Calculated properties

## Cd3HgS2Se2 (R3m), +0.8% biaxial strain in the (11-20) plane
hybrid DFT (HSE06) results
calculated band gap: 1.11 eV

## NbCo4Mo (C2/m)
DFT (PBEsol) results
mean atomic volume: 12.1 Å³/atom

## MnCo4Pd (P3m1)
SCAN+rVV10 results
remark: doubtful: it includes the strain energy of another functional's geometry
E_form: 0.12 eV per atom

## Ca2Al3GaSe8 (Pm)
N12 results
hole effective mass (harmonic mean over directions): 0.618 m₀

## BaAu2HfTe4 (I222)
SCAN results
calculated minimum vertical band gap: 1.577 eV

## SrAgAsS4 (I-4)
DFT (PBEsol) results
remark: doubtful: it relaxed to a cell whose proportions differ from the given one's by over 8%
E_form: -0.61 eV per atom

## MgCuNiIn (F-43m)
PET-OMat-S (machine-learned potential) results
mean atomic volume: 15.3 Å³/atom

## CdCr2GeO6 (R3)
WC results
remark: doubtful
hole effective mass (harmonic mean over directions): 3.071 m₀

## TeSe (Fm-3m)
DFT (PBEsol) results
electronic density of states near the Fermi level (within about 0.2 eV): 0.520 states/eV per atom
average electron speed at the Fermi level: 16.26 10⁵ m/s
Hill-averaged shear modulus GH: 13.97 GPa
VRH-averaged elastic modulus E: 39.27 GPa
total energy with respect to the P1 structure: 56.41 meV/atom
Poisson's ratio (Hill): 0.406

## wurtzite ZnS, biaxially strained by -1.5% in the (11-20) plane
Stillinger-Weber (force field) results
E_strained − E_unstrained: 2.942 meV/atom
⟨σ∥⟩ (tension positive): -1.693 GPa

## Li8Ge (I4/mmm)
PET-OMAD-S (machine-learned potential) results
lowest q = 0 optical phonon frequency ν_opt (minus sign if imaginary): 101.8 1/cm

## IrNiAg3Pt2 (Cm)
DFT (r2SCAN) results
net magnetic moment μ: 0.28 μB/atom

## Hf3Co4Al (R-3m), on the lattice of Hf3Ru4Al
DFT (r2SCAN) results
net magnetic moment μ: 0.38 μB/atom

## RbIBr2 (R-3m)
PBEsol+D3 results
remark: without LO-TO splitting
highest phonon wavenumber at q = 0 (without LO–TO splitting): 178 1/cm

## Sc4RuAg3 (P4/mmm)
DFT (r2SCAN) results
E_form: -0.40 eV per atom

## Hf2SnV2S10 (P-3m1)
DFT-LDA results
net magnetic moment μ: 0.14 μB/atom